Computed values

crystal; symmetry; functional; result
Tb₂AuAl₆Si₄; R3̄m, #166; r2SCAN meta-GGA; "Tb 5d orbital occupancy per atom 2.2; centre of gravity of the occupied Tb 5d states with respect to the Fermi energy -3.04 eV; Au 5d orbital occupancy per atom 9.5; centre of gravity of the occupied Au 5d states with respect to the Fermi energy -6.89 eV; Al 3p orbital occupancy per atom 2.0; centre of gravity of the occupied Al 3p states with respect to the Fermi energy -4.69 eV"
LaRh₂Al₅; Immm, #71; r2SCAN meta-GGA; "La 5d orbital occupancy per atom 2.1; centre of gravity of the occupied La 5d states with respect to the Fermi energy -2.24 eV; La 4f orbital occupancy per atom 0.2; centre of gravity of the occupied La 4f states with respect to the Fermi energy -1.53 eV; Rh 4d orbital occupancy per atom 8.5; centre of gravity of the occupied Rh 4d states with respect to the Fermi energy -3.06 eV"
ScMgZnGa; F4̄3m, #216; r2SCAN meta-GGA; "Sc 3d orbital occupancy per atom 2.2; centre of gravity of the occupied Sc 3d states with respect to the Fermi energy -2.26 eV; Zn 3d orbital occupancy per atom 10; centre of gravity of the occupied Zn 3d states with respect to the Fermi energy -7.91 eV; Ga 4s orbital occupancy per atom 1.4; centre of gravity of the occupied Ga 4s states with respect to the Fermi energy -7.03 eV"
Ir₃PdSi₄; Pm, #6; r2SCAN meta-GGA; "Ir 5d orbital occupancy per atom 8.1; centre of gravity of the occupied Ir 5d states with respect to the Fermi energy -3.50 eV; Pd 4d orbital occupancy per atom 9.2; centre of gravity of the occupied Pd 4d states with respect to the Fermi energy -4.20 eV; Si 3p orbital occupancy per atom 2.7; centre of gravity of the occupied Si 3p states with respect to the Fermi energy -4.53 eV"
NpAmO₃; Pnma, #62; r2SCAN+U; "Am 5f orbital occupancy per atom 6.7; occupied Am 5f band center relative to the valence band maximum -0.29 eV; O 2p orbital occupancy per atom 4.7; occupied O 2p band center relative to the valence band maximum -4.97 eV"
Ba₂NbVO₆; I4/mmm, #139; r2SCAN+U; "Ba 5p orbital occupancy per atom 5.9; occupied Ba 5p band center relative to the valence band maximum -11.66 eV; Nb 4d orbital occupancy per atom 2.6; occupied Nb 4d band center relative to the valence band maximum -4.84 eV; V 3d orbital occupancy per atom 3.1; occupied V 3d band center relative to the valence band maximum -2.23 eV"
YbRe2O8; P-3m1; r2SCAN+rVV10; "O 2p orbital occupancy per atom 4.7; occupied O 2p band center relative to the valence band maximum -5.84 eV"
Ca₃Ag₃Sb₂As; P6̄2m, #189; r2SCAN meta-GGA; "Ag 4d orbital occupancy per atom 9.9; centre of gravity of the occupied Ag 4d states with respect to the Fermi energy -5.04 eV; Sb 5s orbital occupancy per atom 1.7; centre of gravity of the occupied Sb 5s states with respect to the Fermi energy -9.75 eV; Sb 5p orbital occupancy per atom 4.7; centre of gravity of the occupied Sb 5p states with respect to the Fermi energy -2.62 eV"